When Mn2PtNi9 (Cmmm, #65) is calculated with r2SCAN meta-GGA, the D(E) averaged from about 0.4 eV below to about 0.4 eV above E_F is 0.828 states/eV per atom, the spin polarisation of the electronic states near the Fermi level is -52.03 % and the highest spin magnetic moment among all atomic sites is 3.629 μB.